| Compound | Symmetry | Case | Theory | Remark | Result |
|---|---|---|---|---|---|
| ordered Sc₀.₅Al₀.₅N | P4/mmm, no. 123 | +0.8% biaxial strain in the (110) plane | WC | - | reciprocal of the direction-averaged inverse hole effective mass 0.276 m0 |
| Mo2Se3Te | P3m1 | -0.8% biaxial strain in the (0001) plane | DFT-LDA | - | reciprocal of the direction-averaged inverse hole effective mass 1.383 m0 |
| GeSi2N4 | Pm | -1.5% biaxial strain in the (010) plane | GFN1-xTB (tight binding) | - | reciprocal of the direction-averaged inverse hole effective mass 1.909 m0; E(ε) − E(0) 6.060 meV/atom; average in-plane stress (σxx + σyy)/2 (tensile > 0) -5.594 GPa |
| ordered GaSe₀.₈₇₅S₀.₁₂₅ | P3m1, no. 156 | at 1 GPa | PBE+D3(BJ) | - | reciprocal of the direction-averaged inverse hole effective mass 0.205 m0 |
| Ga₃PAs₂ | P3m1, no. 156 | - | GGA-PBE | - | reciprocal of the direction-averaged inverse hole effective mass 0.088 m0; shear modulus (VRH average) 43.99 GPa; E_VRH 108.0 GPa; elastic tensor component C11 131.7 GPa; elastic tensor component C12 36.99 GPa |
| ordered Ga₀.₅Al₀.₅N | P3m1, no. 156 | +3% biaxial strain in the (0001) plane | vdW-DF2 | - | reciprocal of the direction-averaged inverse hole effective mass 0.591 m0 |
| AlGa₂P₃ | P3m1, no. 156 | - | GGA-PBEsol | - | reciprocal of the direction-averaged inverse hole effective mass 0.243 m0; shear modulus (VRH average) 50.37 GPa; E_VRH 126.3 GPa; elastic tensor component C11 161.8 GPa; elastic tensor component C12 52.09 GPa |
| HfSiO₄ | Pmc2₁, no. 26 | - | GGA-PBE | doubtful | reciprocal of the direction-averaged inverse hole effective mass 2.259 m0 |
| ordered Ga₀.₄Al₀.₆Sb | Imm2, no. 44 | -2.25% biaxial strain in the (100) plane, other dimensions held | GGA-PBEsol | - | reciprocal of the direction-averaged inverse hole effective mass 0.149 m0; E(ε) − E(0) 12.60 meV/atom; average in-plane stress (σxx + σyy)/2 (tensile > 0) -3.182 GPa |
| Rb₄Si₂GeCS₂ | Cm, no. 8 | +1.6% uniaxial strain along [100] | PBEsol+D3(BJ) | doubtful | reciprocal of the direction-averaged inverse hole effective mass 1.594 m0 |
| YSbO4 | I41/amd | - | SCAN | - | reciprocal of the direction-averaged inverse hole effective mass 1.803 m0 |
| MoCaBa₂O₆ | Fm3̄m, no. 225 | - | SCAN | doubtful | reciprocal of the direction-averaged inverse hole effective mass 1.862 m0 |
| SnTiS₄ | I4̄m2, no. 119 | - | GGA-PBEsol | - | reciprocal of the direction-averaged inverse hole effective mass 1.155 m0 |
| ScInCs₂H₆ | Fm3̄m, no. 225 | - | r²SCAN | - | reciprocal of the direction-averaged inverse hole effective mass 0.569 m0 |
| ZnSnO₂ | P4mm, no. 99 | - | optB88-vdW | - | reciprocal of the direction-averaged inverse hole effective mass 1.148 m0 |
| GeBi₂Te₄ | R3̄m, no. 166 | at 4.5 GPa | rev-vdW-DF2 | - | reciprocal of the direction-averaged inverse hole effective mass 0.032 m0 |